Relaxed structures from a DFT study of Al(N(CH3)2)2 adsorbed on Al/Rh-terminated RhAl(110) precovered with 11.9 Al per nm²

They can include metastable forms and reference structures, such as a clean host or a free molecule. Learned potentials proposed many of the starting structures, and made any amorphous part.

A slab (Al45C4H12N2Rh32), relaxed in rev-vdW-DF2 with the first 32 atoms held:
95
Lattice="10.3569 0 0 -3.4523 9.7646 0 0 0 27.5" pbc="T T F"
Rh 0.863 1.221 6
Al 3.452 1.221 6
Rh 6.042 1.221 6
Al 8.631 1.221 6
Al 0 3.662 6
Rh 2.589 3.662 6
Al 5.178 3.662 6
Rh 7.768 3.662 6
Rh -0.863 6.103 6
Al 1.726 6.103 6
Rh 4.315 6.103 6
Al 6.905 6.103 6
Al -1.726 8.544 6
Rh 0.863 8.544 6
Al 3.452 8.544 6
Rh 6.042 8.544 6
Al 0 0 8.114
Rh 2.589 0 8.114
Al 5.178 0 8.114
Rh 7.768 0 8.114
Rh -0.863 2.441 8.114
Al 1.726 2.441 8.114
Rh 4.315 2.441 8.114
Al 6.905 2.441 8.114
Al -1.726 4.882 8.114
Rh 0.863 4.882 8.114
Al 3.452 4.882 8.114
Rh 6.042 4.882 8.114
Rh -2.589 7.324 8.114
Al 0 7.324 8.114
Rh 2.589 7.324 8.114
Al 5.179 7.324 8.114
Rh 0.863 1.221 10.23
Al 3.448 1.217 10.244
Rh 6.042 1.22 10.207
Al 8.635 1.224 10.244
Rh 7.786 3.649 10.224
Al -0.002 3.656 10.244
Rh 2.591 3.664 10.208
Al 5.178 3.653 10.215
Rh -0.863 6.103 10.207
Al 1.718 6.099 10.215
Rh 4.315 6.103 10.202
Al 6.913 6.106 10.215
Al -1.724 8.549 10.243
Rh 6.04 8.542 10.208
Rh 0.845 8.557 10.224
Al 3.453 8.553 10.215
Rh 7.747 0.02 12.32
Rh 4.336 2.421 12.32
Rh 0.837 4.895 12.32
Rh 6.053 4.874 12.292
Rh -2.564 7.311 12.319
Rh 2.578 7.331 12.292
Rh 2.554 0.025 12.441
Rh -0.827 2.416 12.441
Al 1.75 2.474 12.368
Al 6.93 2.457 12.413
Al 3.449 4.878 12.385
Al 8.625 4.854 12.413
Al 5.181 7.327 12.385
Al 0.006 7.352 12.413
Al 1.701 9.749 12.413
Al 6.881 9.731 12.368
Al 5.186 3.781 14.405
Al 1.837 6.15 14.405
Al 6.794 6.056 14.404
Al 3.446 8.424 14.406
Al 8.703 1.111 14.503
Al 3.381 1.329 14.503
Al 0.126 3.63 14.503
Al -1.852 8.575 14.503
Al 6.042 1.22 14.961
Al -0.863 6.103 14.96
Al 2.713 3.838 15.534
Al 5.918 8.367 15.535
Al 4.316 6.102 15.988
N 3.37 4.769 17.221
N 5.263 7.434 17.222
H 5.094 3.551 17.471
H 1.648 5.991 17.465
H 6.983 6.21 17.462
H 3.539 8.651 17.474
C 4.242 3.92 18.062
C 2.278 5.311 18.059
C 6.355 6.89 18.057
C 4.392 8.281 18.064
H 3.687 3.045 18.446
H 1.636 4.497 18.442
H 6.999 7.703 18.44
H 4.948 9.156 18.449
H 4.626 4.485 18.929
H 2.681 5.862 18.926
H 5.952 6.338 18.924
H 4.008 7.715 18.931

A slab (Al45C4H12N2Rh32), relaxed in rev-vdW-DF2 with the first 32 atoms held:
95
Lattice="10.3569 0 0 -3.4523 9.7646 0 0 0 27.5" pbc="T T F"
Rh 0.863 1.221 6
Al 3.452 1.221 6
Rh 6.042 1.221 6
Al 8.631 1.221 6
Al 0 3.662 6
Rh 2.589 3.662 6
Al 5.178 3.662 6
Rh 7.768 3.662 6
Rh -0.863 6.103 6
Al 1.726 6.103 6
Rh 4.315 6.103 6
Al 6.905 6.103 6
Al -1.726 8.544 6
Rh 0.863 8.544 6
Al 3.452 8.544 6
Rh 6.042 8.544 6
Al 0 0 8.114
Rh 2.589 0 8.114
Al 5.178 0 8.114
Rh 7.768 0 8.114
Rh -0.863 2.441 8.114
Al 1.726 2.441 8.114
Rh 4.315 2.441 8.114
Al 6.905 2.441 8.114
Al -1.726 4.882 8.114
Rh 0.863 4.882 8.114
Al 3.452 4.882 8.114
Rh 6.042 4.882 8.114
Rh -2.589 7.324 8.114
Al 0 7.324 8.114
Rh 2.589 7.324 8.114
Al 5.179 7.324 8.114
Rh 0.863 1.214 10.219
Al 3.451 1.219 10.24
Rh 6.029 1.23 10.208
Al 8.623 1.222 10.221
Al 0.008 3.661 10.221
Rh 2.602 3.653 10.208
Al 5.18 3.664 10.24
Rh 7.768 3.669 10.219
Rh -0.858 6.099 10.209
Al 1.73 6.096 10.221
Rh 4.322 6.106 10.219
Al 6.907 6.107 10.224
Al -1.729 8.541 10.224
Rh 0.857 8.541 10.219
Rh 6.036 8.548 10.209
Al 3.449 8.552 10.221
Rh 7.735 0.024 12.302
Rh -0.863 2.442 12.326
Rh 0.897 4.859 12.302
Rh -2.589 7.324 12.305
Rh 2.59 7.324 12.326
Al 1.72 2.415 12.399
Rh 4.316 2.441 12.351
Al 6.911 2.468 12.399
Al -1.693 4.902 12.414
Al 3.475 4.897 12.399
Rh 6.059 4.907 12.362
Al -0.007 7.287 12.415
Al 5.186 7.361 12.414
Rh -0.88 9.741 12.361
Al 1.704 9.75 12.399
Al 6.872 9.746 12.415
Al 8.706 1.282 14.447
Al -0.075 3.603 14.447
Al 6.896 6.092 14.442
Al 1.759 6.195 14.447
Al 3.423 8.453 14.447
Al -1.717 8.556 14.44
Al 3.378 1.116 14.469
Al 5.252 3.766 14.469
Al 6.025 1.233 14.901
Al 2.606 3.651 14.901
Al -0.676 5.973 15.383
Al 5.857 8.679 15.384
Al -2.588 7.325 16.529
N -1.179 6.335 17.374
N 6.369 8.327 17.375
H 0.587 0.356 17.517
H 8.065 4.537 17.535
H 5.046 6.679 17.543
H 0.139 7.99 17.522
C -1.538 5.103 18.105
C -0.136 7.092 18.096
C 5.329 7.579 18.109
C 6.738 9.563 18.094
H 9.306 0.446 18.223
H -0.65 4.46 18.234
H 0.77 6.474 18.224
H 4.426 8.201 18.239
H 8.41 5.338 19.104
H 5.689 7.274 19.108
H -0.491 7.401 19.096
H -3.206 9.333 19.093

A slab (Al45C4H12N2Rh32), relaxed in rev-vdW-DF2 with the first 32 atoms held:
95
Lattice="10.3569 0 0 -3.4523 9.7646 0 0 0 27.5" pbc="T T F"
Rh 0.863 1.221 6
Al 3.452 1.221 6
Rh 6.042 1.221 6
Al 8.631 1.221 6
Al 0 3.662 6
Rh 2.589 3.662 6
Al 5.178 3.662 6
Rh 7.768 3.662 6
Rh -0.863 6.103 6
Al 1.726 6.103 6
Rh 4.315 6.103 6
Al 6.905 6.103 6
Al -1.726 8.544 6
Rh 0.863 8.544 6
Al 3.452 8.544 6
Rh 6.042 8.544 6
Al 0 0 8.114
Rh 2.589 0 8.114
Al 5.178 0 8.114
Rh 7.768 0 8.114
Rh -0.863 2.441 8.114
Al 1.726 2.441 8.114
Rh 4.315 2.441 8.114
Al 6.905 2.441 8.114
Al -1.726 4.882 8.114
Rh 0.863 4.882 8.114
Al 3.452 4.882 8.114
Rh 6.042 4.882 8.114
Rh -2.589 7.324 8.114
Al 0 7.324 8.114
Rh 2.589 7.324 8.114
Al 5.179 7.324 8.114
Rh 0.865 1.216 10.214
Al 3.47 1.232 10.247
Rh 6.04 1.219 10.233
Al 8.628 1.219 10.241
Al -0.004 3.645 10.202
Rh 2.607 3.647 10.22
Rh 7.77 3.667 10.206
Rh -0.869 6.104 10.185
Al 1.737 6.103 10.223
Rh 4.307 6.11 10.229
Al 6.896 6.112 10.206
Al -1.734 8.542 10.209
Rh 0.879 8.534 10.211
Rh 6.021 8.557 10.217
Al 5.175 3.656 10.257
Al 3.452 8.545 10.257
Rh 0.861 4.843 12.25
Al 6.942 2.514 12.344
Rh 6.073 4.928 12.333
Al -0.023 7.286 12.333
Rh 7.73 7.335 12.285
Rh -0.864 9.742 12.303
Al 0.019 0.038 12.41
Rh 7.766 0.013 12.38
Al 1.744 2.393 12.397
Rh 4.346 2.448 12.429
Rh -0.856 2.454 12.352
Al -1.704 4.914 12.378
Al 3.476 4.876 12.404
Rh 2.58 7.312 12.423
Al 5.15 7.32 12.427
Al 1.694 9.735 12.385
Al 1.608 5.935 14.345
Al -1.648 8.443 14.378
Al 8.685 1.388 14.53
Al -0.002 3.643 14.469
Al 5.271 4.012 14.539
Al 6.952 6.141 14.492
Al 3.348 8.572 14.505
Al 3.409 0.827 14.562
Al 5.975 1.479 14.668
Al 2.747 3.406 14.938
Al 6.074 8.66 14.896
Al -0.932 5.96 15.527
Al 0.717 7.991 15.851
H 3.299 6.275 16.378
N 2.622 8.313 16.423
C 3.355 7.165 17.026
H 5.6 0.534 17.069
H 4.42 7.425 17.148
N -0.302 6.924 17.22
H -1.87 8.354 17.325
C 2.753 9.436 17.388
H 3.804 9.759 17.476
H 1.144 5.411 17.581
H 2.942 6.912 18.014
C -1.342 7.647 17.981
C 0.394 5.995 18.132
H -2.084 6.943 18.4
H 2.398 9.111 18.383
H -0.326 5.288 18.584
H -0.89 8.211 18.817
H 0.891 6.54 18.955

A slab (Al45C4H12N2Rh32), relaxed in rev-vdW-DF2 with the first 32 atoms held:
95
Lattice="10.3569 0 0 -3.4523 9.7646 0 0 0 27.5" pbc="T T F"
Rh 0.863 1.221 6
Al 3.452 1.221 6
Rh 6.042 1.221 6
Al 8.631 1.221 6
Al 0 3.662 6
Rh 2.589 3.662 6
Al 5.178 3.662 6
Rh 7.768 3.662 6
Rh -0.863 6.103 6
Al 1.726 6.103 6
Rh 4.315 6.103 6
Al 6.905 6.103 6
Al -1.726 8.544 6
Rh 0.863 8.544 6
Al 3.452 8.544 6
Rh 6.042 8.544 6
Al 0 0 8.114
Rh 2.589 0 8.114
Al 5.178 0 8.114
Rh 7.768 0 8.114
Rh -0.863 2.441 8.114
Al 1.726 2.441 8.114
Rh 4.315 2.441 8.114
Al 6.905 2.441 8.114
Al -1.726 4.882 8.114
Rh 0.863 4.882 8.114
Al 3.452 4.882 8.114
Rh 6.042 4.882 8.114
Rh -2.589 7.324 8.114
Al 0 7.324 8.114
Rh 2.589 7.324 8.114
Al 5.179 7.324 8.114
Rh 0.856 1.218 10.22
Al 3.448 1.228 10.221
Rh 6.036 1.224 10.209
Al 8.628 1.217 10.224
Al -0.002 3.659 10.24
Rh 2.576 3.671 10.208
Al 5.17 3.663 10.221
Rh 7.767 3.654 10.22
Rh -0.85 6.094 10.208
Al 1.728 6.105 10.239
Rh 4.316 6.11 10.219
Al 6.913 6.102 10.221
Al -1.723 8.537 10.221
Rh 0.87 8.547 10.22
Al 3.455 8.548 10.224
Rh 6.047 8.54 10.209
Rh 2.588 0 12.325
Rh 7.768 0 12.305
Rh 4.282 2.464 12.302
Rh 0.863 4.882 12.35
Rh 6.041 4.882 12.326
Rh -2.556 7.299 12.302
Al 5.185 0.037 12.415
Al 1.704 2.426 12.399
Al 6.872 2.422 12.414
Rh 9.476 2.417 12.362
Al 3.459 4.908 12.399
Al 8.624 4.856 12.399
Al 0.022 7.338 12.399
Rh 2.606 7.347 12.361
Al 5.211 7.342 12.415
Al 6.897 9.727 12.415
Al 3.418 1.129 14.447
Al 8.639 1.232 14.443
Al 5.254 3.72 14.447
Al 6.829 6.041 14.447
Al 3.444 8.531 14.44
Al -1.696 8.635 14.447
Al -0.073 3.559 14.468
Al 1.799 6.206 14.467
Al 2.574 3.673 14.901
Al -0.847 6.092 14.901
Al 5.853 1.347 15.382
Al 6.224 8.41 15.382
Al 4.314 9.763 16.53
N 6.352 0.98 17.373
N 5.712 8.76 17.373
H 4.581 6.972 17.516
H 1.594 9.078 17.511
H 0.13 0.644 17.551
H 7.461 2.778 17.554
C 5.309 0.214 18.086
C 6.7 2.21 18.111
C 5.341 7.523 18.09
C 6.755 9.503 18.11
H 4.396 0.824 18.204
H 5.81 2.853 18.229
H 6.222 6.868 18.209
H -2.697 8.881 18.228
H 9.852 0.032 19.114
H 7.094 1.973 19.116
H 4.938 7.75 19.093
H 2.204 9.674 19.09

A slab (Al45C4H12N2Rh32), relaxed in rev-vdW-DF2 with the first 32 atoms held:
95
Lattice="10.3569 0 0 -3.4523 9.7646 0 0 0 27.5" pbc="T T F"
Rh 0.863 1.221 6
Al 3.452 1.221 6
Rh 6.042 1.221 6
Al 8.631 1.221 6
Al 0 3.662 6
Rh 2.589 3.662 6
Al 5.178 3.662 6
Rh 7.768 3.662 6
Rh -0.863 6.103 6
Al 1.726 6.103 6
Rh 4.315 6.103 6
Al 6.905 6.103 6
Al -1.726 8.544 6
Rh 0.863 8.544 6
Al 3.452 8.544 6
Rh 6.042 8.544 6
Al 0 0 8.114
Rh 2.589 0 8.114
Al 5.178 0 8.114
Rh 7.768 0 8.114
Rh -0.863 2.441 8.114
Al 1.726 2.441 8.114
Rh 4.315 2.441 8.114
Al 6.905 2.441 8.114
Al -1.726 4.882 8.114
Rh 0.863 4.882 8.114
Al 3.452 4.882 8.114
Rh 6.042 4.882 8.114
Rh -2.589 7.324 8.114
Al 0 7.324 8.114
Rh 2.589 7.324 8.114
Al 5.179 7.324 8.114
Rh 0.863 1.221 10.213
Al 3.457 1.222 10.236
Rh 6.041 1.22 10.224
Al 8.627 1.221 10.235
Al 0.007 3.664 10.224
Rh 2.598 3.657 10.218
Al 5.18 3.658 10.235
Rh 7.77 3.665 10.214
Rh -0.865 6.101 10.209
Al 1.726 6.093 10.219
Rh 4.316 6.103 10.213
Al 6.904 6.111 10.224
Al -1.735 8.541 10.219
Rh 0.861 8.541 10.203
Al 3.452 8.549 10.236
Rh 6.034 8.551 10.218
Rh -0.858 2.463 12.335
Rh 0.889 4.867 12.329
Rh 6.061 4.895 12.335
Rh 2.572 7.309 12.326
Rh 7.744 7.343 12.329
Rh -0.871 9.743 12.326
Al 0.011 0.028 12.408
Rh 7.773 0.009 12.358
Al 1.726 2.412 12.398
Rh 4.322 2.449 12.358
Al 6.922 2.466 12.395
Al -1.708 4.908 12.398
Al 3.475 4.902 12.408
Al -0.019 7.297 12.353
Al 5.151 7.314 12.398
Al 1.708 9.739 12.385
Al 3.364 1.061 14.453
Al 8.718 1.355 14.48
Al -0.001 3.606 14.466
Al 5.276 3.789 14.48
Al 6.852 6.083 14.466
Al 1.604 6.178 14.469
Al 3.331 8.407 14.452
Al -1.614 8.454 14.469
Al 6.043 1.222 14.866
Al 2.667 3.617 14.93
Al 5.974 8.602 14.929
Al -1.165 5.677 15.571
Al 0.345 7.81 16.287
N -0.657 6.395 17.31
H 1.046 5.145 17.541
H -2.403 7.585 17.54
N 1.087 8.862 17.579
H 2.902 0.429 17.69
H 4.493 1.228 17.729
H 2.898 7.779 17.684
H 3.105 9.548 17.722
C 3.934 0.323 18.058
C -1.736 6.958 18.149
C 2.446 8.713 18.054
C 0.233 5.566 18.15
H -0.324 4.731 18.61
H 8.019 6.154 18.608
H 0.674 6.181 18.955
H -1.304 7.577 18.955
H 3.907 0.345 19.168
H 2.48 8.695 19.163
